DFT results

[DFT (LDA)] ZrSSe in R3m, free-standing 2D crystal, 1 layer: cleavage energy = 0.27 J m-2